Computed values

With PBEsol ΔSCF on r2SCAN+rVV10 geometries, we obtain for a surface Co atom (bonded to H and 9 Co; level with the adsorbate-free surface's top heavy atom; one of 2 alike) beside the adsorbed product of the step H2O → OH* + H* (H2O dissociates at a bond to H) on adsorbate-free Co(0001) (coverage 1.19 per nm²) (remark: its calibration, in a metal, may not carry over; the product may have lower forms; about the mean of a spin-split line) an E<sub>B</sub>(Co 2p3/2) (E<sub>F</sub> = 0, calibrated to one experimental line) of 778.16 eV.